Calculated properties

SiBrI3* → SiBrI2* + I* on the Si-terminated NbSi2(10-12) surface by rev-vdW-DF2 (remark: this method missed its lab check; it probably has a faster way to split) → activation barrier from the adsorbed reactant 0.01 eV, energy of the transition state relative to the gas-phase reactant -0.88 eV
Si(100)-(2×1), with one H on each dimer atom, Ga atom (in C2H6Ga; bonded to 2 C, and to Si of the surface) of the adsorbed product of the step Si-H* + GaMe3 → Si-GaMe2* + CH4, coverage 0.85 per nm² by PBEsol ΔSCF on r2SCAN+rVV10 geometries (remark: not checked against measurements; the product may have lower forms) → core-level Ga 2p3/2 binding-energy shift (relative to Ga bonded to 3 C in gaseous GaMe3) -1.40 eV
CO adsorbed on Al-terminated RuAl(100) precovered with 5.6 C per nm², 1.07 nm² cell by RPBE//rev-vdW-DF2 (remark: the same calculation in rev-vdW-DF2 missed its lab check on clean surfaces; the surface itself rearranges) → adsorption energy (negative if bound) -0.67 eV, change in adsorption energy from the clean surface (positive if weaker) -0.08 eV
gas-phase oxidative addition Ir(acac)(CO)2 + N2H4 → Ir(acac)(NH2)2(CO)2, acac: acetylacetonate by PBE0-D3(BJ)//ωB97X-D3(BJ) (remark: the same calculation in ωB97M-V missed its lab check on activation energies; spin-contaminated) → activation enthalpy at 298 K (from separated reactants, singlet path) 197.5 kJ/mol
interstitial H near the interface of pseudomorphic Al0.25Ga0.75N on GaN(0001), 2.5 Å into the GaN from interface 2, the N face, (000-1), of GaN against Al0.25Ga0.75N, bonded to 1 N at charge +1, bonded to 3 Ga at charge -1 by r2SCAN (remark: one site in one model; one charge is only metastable; the same calculation in HSE06 missed its lab check) → transition level above valence band of GaN (+1/0) 3.02 eV
interstitial Sc solute atom in hydrogenated amorphous silicon carbonitride SiCN:H (39% H), mean over cells' lowest sites by HSE06 on r2SCAN geometries (remark: not checked against measurements; the glass is a bond-switching model) → transition level above valence band (+3/+1) 0.65 eV, transition level above valence band (+1/0) 3.22 eV
4H-SiC, As_{i} defect by DD-RSH-CAM (remark: a lower state may be missing; the guest may have taken a host atom's site; this method missed its lab check) → transition level above valence band (+2/+1) 1.53 eV, transition level below conduction band (+2/+1) 1.81 eV, transition level above valence band (+1/0) 1.97 eV, transition level below conduction band (+1/0) 1.37 eV, transition level above valence band (0/-1) 2.86 eV, transition level below conduction band (0/-1) 0.48 eV
CoSi2(111) (bare, Si-Co-Si termination), C atom (in C4H12NSi; bonded to 2 H, N and C; one of 2 alike) of reacted SiH3(NEt2) (split into C4H12NSi (on Co and Si) and H (on Co and Si)), coverage 0.91 per nm² by r2SCAN on r2SCAN+rVV10 geometries (remark: other products may be lower) → Bader charge of C (ground state) 0.31 e, Bader charge of C (with the core hole, counting its charge) -0.78 e, adsorbate's gain of Bader electrons with the core hole (which overstates the charge transfer) 0.46, range of the initial-state C 1s shifts over the like atoms (highest less lowest) 0.07 eV
dried amorphous SiO2, with strained, exposed Si and 1.4 free OH per nm², reaction Si2H6 → SiH2(SiH3)* + H* (opening one of the surface's Si-O bonds), 1.45 nm² cell by rev-vdW-DF2//r2SCAN+rVV10 (remark: r2SCAN+rVV10 missed its lab check on barriers; one patch of a glass that a learned potential made; the slab has a lower form) → transition-state energy (relative to the separated reactants) -0.07 eV
wurtzite ZnO with uncompensated vacancies on 6.25% of the O sites, stress-free, Zn48O45 cell, single domain by r2SCAN+rVV10 (remark: not checked against measurements; may be wrong, to judge by measurements) → piezoelectric constant d33 11.1 pm/V, piezoelectric constant d31 -5.3 pm/V, piezoelectric constant d15 -11.0 pm/V, piezoelectric constant d33,f of a clamped film (along c) 5.95 pm/V
gaseous ZrCpCl3, name: trichloro(cyclopentadienyl)zirconium by PBE0-D3(BJ)//ωB97X-D3(BJ) (remark: not checked against measurements) → vertical ionization energy 9.60 eV, adiabatic ionization energy 9.20 eV, vertical electron affinity 0.61 eV, adiabatic electron affinity 1.10 eV, anion vertical detachment energy 1.51 eV
one Sc atom on a substrate-free 1H-MoSe2 single layer with an isolated Se vacancy in the upper atomic plane of Se by HSE06+rVV10 on r2SCAN+rVV10 geometries (remark: the same calculation in r2SCAN+rVV10 missed its lab check) → binding energy (at its deepest site, against the free atom, positive if bound) 5.26 eV, energy relative to the free atom (at the transition state for passing through) -1.62 eV, energy relative to an adatom on the pristine sheet (at its deepest site) -3.66 eV, energy relative to an adatom on the pristine sheet (at the transition state for passing through) -0.02 eV